DFT results

ordered GaP0.8Sb0.2 (space group Imm2, #44) by GFN1-xTB (tight binding) -> arithmetic mean of the Voigt and Reuss shear moduli 34.98 GPa, Hill-averaged Young's modulus 89.21 GPa, Poisson's ratio (Voigt–Reuss–Hill average) 0.275, hardness (Vickers, empirical estimate) 5.282 GPa, longitudinal sound velocity vl (polycrystalline) 5.192 km/s, isotropic aggregate VS 2.892 km/s
VTaCB (space group P-6m2, #187), using the VTaCN cell parameters by HSE -> theoretical band gap Eg 0.00 eV